Simulation summary

| Crystal | Space group | Case | Method | Electron affinity [eV] |
|---|---|---|---|---|
| LaVO4 | I41/a | (001) surface, 14.8 Å film | HISS+SOC | 3.14 |
| Ga$_2$S$_3$ | #8 | (010) face, 5.5 Å thick film | r2SCAN meta-GGA | 4.19 |